DFT results

Sr2Zn4AlGe3 in P-4m2, neutral germanium monovacancy (4-fold site), 30-atom cell / BEEF-vdW / mean density of states in a window of roughly ±0.4 eV centred on EF: 0.263 states/eV per atom